First-principles data

We ran PBE on a neutral Cl vacancy in orthorhombic KCl (Immm) (Cl-rich chemical potentials, 32 atoms per supercell, biaxial ε<sub>∥</sub> = -1% in (110)) and found that its energy of formation is 4.66 eV.

We ran PBEsol on the (010) surface of GaAlSe3 (Cc) (10.3 Å film) (remark: doubtful: it includes the strain energy of another functional's geometry) and found that its surface energy is 0.39 J m-2.

When triclinic Fe<sub>2</sub>Pt<sub>2</sub>NiPd (P1) is calculated with PBE, the mean Pd–neighbor distance (12 nearest neighbors) is 2.703 Å.

We ran PBE+D3 on rhombohedral ordered Mg<sub>0.5</sub>Cd<sub>0.5</sub>Te(11-20) (R3m) (13.9 Å slab) (remark: doubtful: it includes the strain energy of another functional's geometry) and found that its surface energy is 0.39 J m-2.

We ran LDA on tetragonal TaNb<sub>3</sub>CN<sub>3</sub> (P4mm) and found that its near-Fermi-level density of states (DOS, window half-width ≈ 0.4 eV) is 0.403 states/eV per atom.

We ran MACE-MPA-0 (machine-learned potential) on a neutral N vacancy (next to 4 Ga) in trigonal ordered Ga<sub>0.5</sub>Al<sub>0.5</sub>N (P3m1) (vs. pure elements, 32 atoms/cell) and found that its energy of formation is 3.37 eV.

We ran LAK on Hg2SeS (P-4m2) and found that its calculated gap between the highest occupied and lowest unoccupied levels is 0.000 eV.

We ran PET-OMat-S (machine-learned potential) on a neutral P-on-I antisite defect in trigonal MgCdPI (P3m1) ((0001) biaxial strain ε = -1% (indexed on the ordered crystal's axes), 36 atoms per cell, elemental reference states) and found that its energy of formation is 1.38 eV.

We ran PBEsol on orthorhombic ordered ZrSi<sub>0.5</sub>Ge<sub>0.5</sub> (Pmmm) and found that its near-Fermi-level density of states (DOS, window half-width ≈ 0.4 eV) is 0.498 states/eV per atom.

We ran PBE on the (10-10) surface of TaNb2C3 (P-3m1) (8.2 Å film) (remark: doubtful: it includes the strain energy of another functional's geometry) and found that its surface energy is 3.19 J m-2.

We ran rev-vdW-DF2 on trigonal HfPtSe<sub>4</sub> (P-3m1) and found that its cell length a is 3.736 Å and its unit-cell edge length c is 11.52 Å.

We ran SevenNet-0 (machine-learned potential) on rock-salt SrO(001) (Fm-3m) (7.8 Å slab) and found that its surface energy is 0.49 J m-2.

We ran PBE on triclinic ordered W<sub>0.5</sub>Mo<sub>0.5</sub>Si<sub>2</sub> (P-1) and found that its mean atomic volume is 13.7 Å³ per atom.

When ilmenite KSbO<sub>3</sub> is calculated with LDA, the E<sub>f</sub> is -1.71 eV per atom.

When trigonal AgCu<sub>2</sub>(10-10) (P-3m1) (11.7 Å slab) is calculated with LDA, the workfunction is 4.92 eV.

When Ru-site Fe (next to 8 Al and 2 Co) in tetragonal Ru<sub>2</sub>CoCuAl<sub>8</sub> (P4/mmm) (substitution level 1/8) is calculated with PBE, the substitution energy E<sub>sub</sub> is 0.53 eV.

We ran PBE+D3 on P-site Ge (site 4 of 6) in monoclinic ordered In<sub>0.5</sub>Ga<sub>0.5</sub>P (Pm) (substitution level 1/12) (remark: doubtful: it includes the strain energy of another functional's geometry) and found that its substitution energy E<sub>sub</sub> is 1.48 eV.

When Si-site As (next to 3 Hf and 6 Rh) in trigonal Hf<sub>3</sub>Rh<sub>3</sub>Si<sub>2</sub>Ge (P3) (substitution level 1/6) is calculated with PBEsol, the cell length a is 6.479 Å, the unit-cell edge length c is 3.871 Å, the average nearest-neighbor distance at the 9-coordinate dopant site is 2.620 Å and the volume change per atom is 0.618 %.

When rock-salt TaC(001) (Fm-3m) (4.4 Å slab) is calculated with revPBE, the near-Fermi-level density of states (DOS, window half-width ≈ 0.2 eV) is 0.355 states/eV per atom.

We ran AM05 on a neutral Cu vacancy in trigonal PtNiCuAl<sub>2</sub> (P3m1) (vs. pure elements, 30 atoms/cell) (remark: doubtful: it includes the strain energy of another functional's geometry) and found that its energy of formation is 1.11 eV.

When a neutral Ru vacancy in ZrRuO4 (Cmmm) (24-atom cell) is calculated with PBEsol (remark: doubtful: the moment doesn't fit the electron count, so bands are partly filled on this k-mesh), the total spin moment per cell is 0.755 μB and the largest on-site spin moment is 1.268 μB.

When a sheet of hexagonal GaTe (P63/mmc) (2 layers) is calculated with r²SCAN+D3(BJ), the electron affinity (EA) is 3.91 eV.

We ran HSE06@PBE on monoclinic ordered In<sub>0.25</sub>Al<sub>0.75</sub>N(010) (Cm) (6.4 Å slab) and found that its calculated minimum direct energy gap is 2.951 eV.

We ran PBE on tetragonal Ni<sub>3</sub>Fe(100) (I4/mmm) (3.5 Å slab) and found that its ⟨d<sub>NN</sub>⟩ is 2.407 Å, its film thickness measured between the outermost atomic centers is 1.659 Å and its min. internuclear distance is 2.404 Å.